{"compound": "single Cu atom adsorbed on a pseudomorphic Co single layer on Cu(111)", "method": "PBEsol", "remark": "the same calculation in r2SCAN+rVV10 missed its lab check on metal adatoms; the added element's arrangement is assumed", "E_ads (vs. isolated atom, negative = bound) [eV]": -3.566}
{"compound": "Si adatom on Mo(110)", "method": "RPBE", "remark": "not checked against measurements", "E_ads (vs. isolated atom, negative = bound) [eV]": -5.143}
{"compound": "W monomer on a monolayer of Nb strained pseudomorphically to Ta(110)", "method": "RPBE", "remark": "the same calculation in r2SCAN+rVV10 missed its lab check on metal adatoms; the added element's arrangement is assumed", "E_ads (vs. isolated atom, negative = bound) [eV]": -5.562}
{"compound": "a single Ru adatom on Co(0001) with Cu in a quarter of its top layer", "method": "r²SCAN+rVV10", "remark": "this method missed its lab check on metal adatoms; the added element's arrangement is assumed", "E_ads (vs. isolated atom, negative = bound) [eV]": -4.952}
{"compound": "lone Mo adatom on W(110) with 0.5 ML of O preadsorbed at threefold hollows in a (2×1) pattern", "method": "r²SCAN+rVV10", "remark": "this method missed its lab check on metal adatoms; the adatom is metastable, as it's lower once it enters or rearranges the surface", "E_ads (vs. isolated atom, negative = bound) [eV]": -3.631}